Simulation summary

| formula | symmetry | case | theory | remark | result |
|---|---|---|---|---|---|
| wurtzite GaN | P63mc | Sr on Ga's site, net spin 1 μB at charge 0 and 0 μB at charge -1 | HSE06 hybrid DFT | the carrier changes its orbital on the way; such barriers missed their lab check, and real ones can be far lower | height of the crossing point above the initial-state minimum in the configuration coordinate diagram, electron capture at q = 0 1.21 eV; nonradiative electron capture barrier in the Marcus approximation, charge state 0 before capture 1.43 eV; Marcus activation energy for hole capture by the defect in charge state -1 0.01 eV |
| amorphous Si₃N₄ (NH₂: 4.3 nm⁻², NH: 4.3 nm⁻²) | - | C atom (in C6O6W; bonded to O and W; 4.3 Å above the adsorbate-free surface's top heavy atom) of reacted W(CO)6 (inserted into a surface Si-N bond), θ = 0.86 nm⁻² | PBEsol ΔSCF on r2SCAN+rVV10 geometries | its lab check passed, but had no case like this; one small patch, and a learned potential made the glass; the surface is metastable, as it has a lower form; other products may be lower | carbon 1s ionisation energy referred to the adsorbate-free surface's vacuum level after calibration against a single measured line 290.00 eV |